Computed values

When Sr3Sc2O5Te (P4/mmm) is calculated with r2SCAN, the lattice constant a is 4.131 Å, the lattice constant c is 11.17 Å, the density is 4.884 g/cm³ and the mean distance to the nearest neighbour is 2.336 Å.